Calculations on a C dangling bond (backed by three Si) with As in place of the C near the interface of SiO2 on the polar faces of 4H-SiC (0.9 Å into the 4H-SiC from interface 2, the C face, (000-1), of 4H-SiC against SiO2) with HSE06 hybrid DFT (remark: one site in one model; shallow levels aren't counted) yield a stable charge with the Fermi level at the VBM of 4H-SiC of 1 e and a stable charge with the Fermi level at the CBM of 4H-SiC of 0.00 e.